Computed values

When Al2TaNbO8 (Cm) (-3% biaxial strain in the (100) plane) is calculated with r2SCAN, the volume is 11 Å^3/atom.